Simulation summary

Mn₂Si₄O₁₁ (P1̄, no. 2) by r2SCAN+U => C44 43.7 GPa, C55 38.7 GPa, C66 57.7 GPa, C14 -12.6 GPa, C15 4.7 GPa, C16 22.8 GPa
Fr₂UO₂S₂ (C2/m, no. 12) by r2SCAN+rVV10 => S 3p orbital occupancy per atom 4.7, DOS-weighted average of E − E_VBM over occupied S 3p states -0.88 eV
Ca₃Ag₃Sn (C2/m, no. 12) by r²SCAN => formation energy per atom -0.4 eV/atom
Ho₂Sb₅ (P2₁/m, no. 11) by r2SCAN+rVV10 => interband ε_2 at 0.5 eV 41, interband ε_2 at 0.75 eV 38, interband ε_2 at 1 eV 34, interband ε_2 at 1.25 eV 33, interband ε_2 at 1.5 eV 28, interband ε_2 at 2 eV 24
Rb2Pb3Cl8 (C2/m) by r2SCAN+rVV10 => m_h* (6° from c) 5.5 m0, hole effective mass along the b axis 5.9 m0, hole eff. mass (6° from bc-plane normal) 12 m0
BaCaPt₂As₂ (P3̄m1, no. 164) by r²SCAN => density of states at the Fermi energy 0.62 per eV per atom
CdSb₂O₄ (C2/m, no. 12) by r2SCAN+rVV10 => formation energy relative to the convex hull 17 meV per atom, cohesive energy per atom 4.04 eV/atom, ρ 6.26 g/cm³, ΔE_f with SOC -1.411 eV/atom
GdMo₂SbO₉ (C2/c, no. 15) by HSE06 => computed direct band gap 4.26 eV, computed band gap with SOC 4.22 eV